Simulation summary

| crystal | space group | system | theory | result |
|---|---|---|---|---|
| NbSe2IBr | P-1, No. 2 | sheet, 1 monolayer | MACE-MPA-0+D3(BJ) (machine-learned potential) | E_f -0.8 eV per atom |
| Sn2STe | Pmc21 | - | r2SCAN | calculated Eg (direct) 0.863 eV |